We ran r2SCAN meta-GGA on BaIn2Sb (P4mm) and found that its lattice constant a is 4.594 Å and its lattice constant c is 6.442 Å.

When Pb2SrF6 (Immm, #71) is calculated with mBEEF, the theoretical smallest direct gap is 5.372 eV.

We ran mBEEF on a PtMoTi3(0 0 1) slab (Cmcm, #63) (8.8 Å thin film) and found that its density of states within about 0.2 eV of the Fermi level is 0.760 states/eV per atom.

We ran HSE06 hybrid DFT on a slab model of the (100) surface of ZnSrAsF (t ≈ 8 Å, outermost As atoms replaced with Sb) and found that its ionization potential is 3.6 eV.